Computed values

r2SCAN meta-GGA predicts that B on Si's site at the C core of the 30° Shockley partial in SiC (F-43m) (Burgers vector 1/6⟨112⟩, line along ⟨110⟩, glide plane (111), core structure: glide set, with its core atoms paired along the line, one defect per 12.3 Å of line) (remark: this method missed its lab check in Si) has a binding energy to the dislocation in charge state -1 (positive = attractive) of 0.36 eV, a binding energy to the dislocation in charge state +1 (positive = attractive) of 1.08 eV and a binding energy to the dislocation in charge state 0 (positive = attractive) of 0.74 eV.
r2SCAN meta-GGA gives Pd on Si's site at the 30° Shockley partial in Si (Fd-3m) (Burgers vector 1/6⟨112⟩, line along ⟨110⟩, glide plane (111), core structure: glide set, with its core atoms paired along the line, one defect per 15.4 Å of line) (remark: this method missed its lab check) an Eb to the dislocation (Eb > 0 attractive), EF − E_VBM = 0.14 eV of 1.10 eV and an Eb to the dislocation (Eb > 0 attractive), EF − E_VBM = 0.73 eV of 1.31 eV.